DFT results

A-type Lu2O3 in P-3m1, -1.5% biaxial strain in the (0001) plane / HSE06@PBE / calculated smallest direct gap 5.895 eV; vs lab value: unstrained Lu2O3 (Ia-3): band gap 5.5 eV
SnGeBi4Te8, sheet, +2% uniaxial strain in its plane, at right angles to a shortest lattice vector / LDA / calculated smallest direct gap 0.423 eV
Sn₂HfTiO₆ in #225 / r2SCAN / calculated smallest direct gap 2.155 eV
cristobalite-like BPO₄, (001) in-plane biaxial strain of -3%, no out-of-plane cell relaxation / PBE / calculated smallest direct gap 7.743 eV
Mg₂CdZn₅O₈ in #8, +0.5% biaxial strain parallel to (001) / PBEsol / calculated smallest direct gap 0.817 eV
orthorhombic PbF₂, -1% biaxial strain parallel to (010) / HSE06@PBE / calculated smallest direct gap 5.778 eV; vs lab value: unstrained PbF2 (CaF2 type, Fm-3m): band gap 5.0 eV (approximate)
WO₃ in #129, +3% axial strain in the [110] direction / PBE / calculated smallest direct gap 0.549 eV; vs lab value: unstrained WO3 (P21/c): smallest direct gap 3.5 eV (direct optical gap, photoelectrochemical)
K2Cd3Te4 in P-43m, at 1 GPa / HSE06@PBE / calculated smallest direct gap 1.550 eV
ordered ZnS₀.₅Se₀.₅ in #31 / HSE06@PBE / calculated smallest direct gap 2.631 eV
K₂PtC₂ in #164, +3% axial strain in the [11-20] direction / GW (G0W0 from PBE) / calculated smallest direct gap 1.565 eV
B1 CsCl, -0.5% axial strain in the [111] direction / HSE06@PBE / calculated smallest direct gap 6.352 eV; vs lab value: unstrained CsCl (Pm-3m): band gap 8.4 eV (approximate, exciton absorption not clearly separated, optical absorption)
ordered GaTe₀.₅Se₀.₅, 2D form, uniaxial Δa/a0 = +2%, with a the shortest lattice vector / PBEsol / calculated smallest direct gap 1.163 eV
Sr₃ZrHf₂O₉ in #123, cell parameters taken from Sr₃ZrTi₂O₉ / PBE / calculated smallest direct gap 3.737 eV
PbSi₂N₄ in #9 / PBE / calculated smallest direct gap 0.971 eV
In₅PAs₃Sb in #8 / r2SCAN (remark: doubtful: the gap is so narrow that the bands may be crossed or inverted) / calculated smallest direct gap 0.037 eV
ordered Cd₀.₅Zn₀.₅O in #160 / r2SCAN / calculated smallest direct gap 0.371 eV
MgTiO₃ in #99 / GW (G0W0 from PBE) / calculated smallest direct gap 5.078 eV; vs lab value: MgTiO3 (R-3): band gap 3.7 eV (298 K)
InGa₂AlO₆ in #146 / PBE / calculated smallest direct gap 2.510 eV
defect chalcopyrite CdGa₂Te₄ / LDA / calculated smallest direct gap 1.106 eV
Sr₃Ti₂HfO₉ in #123, (001) in-plane biaxial strain of +2.25%, no out-of-plane cell relaxation / PBE / calculated smallest direct gap 2.057 eV
Ge₂ZrHfO₆ in #25 / r2SCAN / calculated smallest direct gap 2.164 eV
InGaO3 in R32 / r2SCAN / calculated smallest direct gap 2.151 eV; vs lab value: InGaO3 (β-Ga2O3 type, C2/m): band gap 3.3 eV (approximate)
MgSn₃O₄ in #99 / PBE+D3(BJ) / calculated smallest direct gap 1.840 eV
InGaAlSb3 in Imm2 / LAK / calculated smallest direct gap 0.851 eV